First-principles data

A two-dimensional crystal of HfSSe (space group No. 11) (2-layer) was studied in PW91, where its conduction band minimum below the vacuum level equals 5.20 eV.

Within LDA, a two-dimensional crystal of rhombohedral Bi2Se3 (2-layer) is found to have a conduction band minimum below the vacuum level of 5.16 eV.